orthorhombic TiAl5 (Cmmm), (010) slab, t_film = 12.5 Å by DFT-r2SCAN → surface energy 1.04 J/m^2
Al2AsSb (R-3m), (010) surface, 3.8 Å film by BEEF-vdW → E_vac − E_F 4.80 eV
Fe2Co2Pd, film, in (101) orientation,, ca. 11 Å thick, in the ordered crystal's own setting, outermost Co sites occupied by Ir by DFT-PBEsol → net magnetization 1.71 μB/atom
orthorhombic YSc2RhAl3Si2 (Amm2), point defect Va(Rh)⁰, 36-site supercell, all Δμ = 0 relative to the elemental phases by DFT-PBEsol → E_form 3.51 eV
Ta3NbC (C2/m) by PET-OMat-S (machine-learned potential) → lowest zone-center optical phonon frequency (negative if imaginary) 77.52 cm⁻¹
YZnPS (R-3m), sheet, 1 layer by rVV10 → EA 5.31 eV
Hf2ZrRu3Ge2Si (Amm2) by MACE-MPA-0 (machine-learned potential) → mean atomic volume 16.2 Å3/atom
orthorhombic BaAg2GeS4 (I222), (001) slab, t_film = 11.9 Å by HISS → ionization potential 6.01 eV
monoclinic Nb6Mo5Ge (C2/m) by DFT-r2SCAN → mean density of states in a window of roughly ±0.4 eV centred on E_F 0.591 states/eV per atom
orthorhombic ordered Cd0.6Zn0.4S0.6Se0.4 (Imm2), point defect Li(i)⁰, 30-site supercell, all Δμ = 0 relative to the elemental phases by DFT-HSE06 (remark: doubtful: it includes the strain energy of another functional's geometry) → E_form 0.39 eV
monoclinic KGaCr2O8 (C2/m), point defect Va(O)⁰ (site 1 of 3), 36-atom host supercell by GW (G₀W₀@r²SCAN) → calculated energy separation between the highest filled and lowest empty states 2.293 eV
Zn4Al3 (P63/m), (0001) surface, 6.9 Å film by HSEsol → mean density of states in a window of roughly ±0.2 eV centred on E_F 0.411 states/eV per atom